First-principles data

transition-state theory on rev-vdW-DF2//r2SCAN+rVV10 (no better than guessing on published processes) predicts that the initial uptake of tricarbonyl(trimethylenemethane)ruthenium after the inhibitor bis(dimethylamino)dimethylsilane (100 Pa; a full layer wherever it stays) on Mo(110) (bare) versus SiOCH, represented by methylated amorphous SiO₂ with 2.8 Si–CH₃ and 1.4 OH per nm² (p_precursor = 10 Pa) (remark: this method missed its lab check on sticking probabilities; first steps on ideal surfaces, not a film's selectivity; one patch of a glass that a learned potential made; the slab may have a lower form; this approach missed its lab check on selectivity; uptake on Mo(110) may be too high; uptake on SiOCH may be too high) has a log10 of the relative uptake rate on Mo(110) versus SiOCH at 250 °C of 17.2 and a log10 of the relative uptake rate on Mo(110) versus SiOCH at 350 °C of 14.1.